Within DFT (r2SCAN), monoclinic Sn4BiPTe4 in No. 12 is found to have a net spin moment of 0.00 μ_B/atom.
InGaVO4 in Imma was studied in DFT (r2SCAN), where its site magnetic moment (max.) equals 2.14 μB, its saturation magnetization equals 0.00 T, its absolute value of the spin polarization at EF equals 0.00 % and its energetic preference for ferromagnetism over the lowest-lying alternative ordering equals -103 meV per magnetic atom.